Simulation summary

C on N's site with added H near the interface of SiO2 on the polar faces of GaN, 3.9 Å deep in GaN, interface 1, Ga-face (0001) GaN/SiO<sub>2</sub> by TASK (remark: one site in one model; shallow levels aren't counted) → stable charge state across the GaN band gap 0.00 e
V_N–O complex near the Si<sub>3</sub>N<sub>4</sub>/polar GaN interface, 6.0 Å deep in GaN, interface 2, N-face (000-1) GaN/Si<sub>3</sub>N<sub>4</sub> by HISS (remark: one site in one model; shallow levels aren't counted) → stable charge state across the GaN band gap 1 e